Q: What does SCAN give for cubic Sr$_{2}$PbZrO$_{6}$ in Fm$\bar{3}$m, No. 225 (under 2.5 GPa)?
A: The theoretical bandgap energy is 3.09 eV.

Q: What does DFT-HSE06 give for trigonal Sn$_{3}$SSe$_{2}$ in P$\bar{3}$m1, No. 164 (under 1.5 GPa)?
A: The theoretical bandgap energy is 0.34 eV.

Task: estimate the DFT-PBEsol result for berthierite (FeSb$_{2}$S$_{4}$) in Pnma, No. 62 ((001) biaxial strain, ε = +2.4%).
Answer: theoretical bandgap energy 0.20 eV

Q: What does DFT-PBE give for orthorhombic ZnGeCSe in I2$_{1}$2$_{1}$2$_{1}$, No. 24 (under 20 GPa)?
A: The theoretical bandgap energy is 0.00 eV.